DFT results

Q: What does r2SCAN meta-GGA give for Sn3(PO4)2 (space group C2/c)?
A: The average QTAIM charge of Sn is 1.52 e, the average QTAIM charge of P is 3.86 e and the average QTAIM charge of O is -1.54 e.

Task: estimate the r2SCAN meta-GGA result for Al2 Cl1 F25 Sr10 (space group Fd3̄m, cubic).
Answer: average QTAIM charge of Sr 1.73 e, average QTAIM charge of Al 2.63 e, average QTAIM charge of Cl -0.83 e and average QTAIM charge of F -0.87 e

Q: What does r2SCAN meta-GGA give for Ce1 Mg1 N1 Sb1 (space group P4/nmm, tetragonal)?
A: The average QTAIM charge of Ce is 1.96 e, the average QTAIM charge of Mg is 1.53 e, the average QTAIM charge of Sb is -2.03 e and the average QTAIM charge of N is -1.46 e.

Task: estimate the r2SCAN meta-GGA result for Ga1 Hf1 Pt1 Rh1 (space group I4̄m2, tetragonal).
Answer: average QTAIM charge of Hf 1.78 e, average QTAIM charge of Rh -0.79 e, average QTAIM charge of Pt -1.28 e and average QTAIM charge of Ga 0.28 e